Computed values

Within rev-vdW-DF2, a 2D sheet of BAs (P3m1) (thickness 1 layer) is found to have a mean nearest-neighbour (NN) spacing of 1.956 Å, a thickness excluding van der Waals radii of 0.000 Å and an a of 3.388 Å.
Within PET-OMat-S+D3(BJ) (machine-learned potential), Ti4N4Cl3Br (Fmm2) is found to have a formation energy from the elements of -1.68 eV atom⁻¹.
Within PET-OMat-S (machine-learned potential), the (100) face of VHfO4 (P21) (4.8 Å slab) (remark: doubtful) is found to have a surface energy per unit area of 1.08 J/m^2.
Within GGA-PBE, a neutral Mo-on-Te antisite defect (Mo_{Te}) (next to 3 W) in MoWSe2Te2 (P3m1) (24-site supercell, all Δμ = 0 relative to the elemental phases) (remark: doubtful: it includes the strain energy of another functional's geometry) is found to have a formation enthalpy of 3.76 eV.
Within GGA-PBEsol, the (10-10) face of Ru (4.7 Å slab) is found to have a density of states N(E) averaged over approximately EF ± 0.2 eV of 1.511 states/eV per atom.
Within r²SCAN+rVV10, the neutral Se vacancy (V_{Se}) in MgPbSeTe (R3m) (28-site supercell, all Δμ = 0 relative to the elemental phases) (remark: doubtful: it includes the strain energy of another functional's geometry) is found to have a formation enthalpy of 3.06 eV.
CrTi3CN3 (Cm) was studied in GGA-PBEsol, where its density of states N(E) averaged over approximately EF ± 0.2 eV equals 0.272 states/eV per atom, its spin polarisation near the Fermi level equals -53.46 % and its max. atomic spin moment ms equals 1.543 μ_B.
Sb incorporated on the Zn sublattice (Sb_{Zn}) (site 4 of 4) in Zn4BeSeTe4 (Cm) (sublattice concentration 1/12) was studied in GGA-PBEsol (remark: doubtful: the moment doesn't fit the electron count, so bands are partly filled on this k-mesh), where its total spin moment per cell equals 0.540 μ_B and its max. atomic spin moment ms equals 0.105 μ_B.
Within revTPSS, Al incorporated on the Ge sublattice (Al_{Ge}) in WGe2 (I4/mmm) (sublattice concentration 1/18) is found to have a density of states N(E) averaged over approximately EF ± 0.4 eV of 0.265 states/eV per atom.
Within PW91, Pt3Au (Pm-3m) is found to have an average volume per atom of 16.3 Å³ per atom.
Within TPSS, In incorporated on the Hf sublattice (In_{Hf}) (next to 6 S) in Hf2S3Se (P3m1) (sublattice concentration 1/8) (remark: doubtful: it includes the strain energy of another functional's geometry) is found to have a ΔE_sub of 4.57 eV.
The (110) face of CuAl (P4/mmm) (5.9 Å slab) was studied in GGA-PBEsol, where its WF equals 4.43 eV.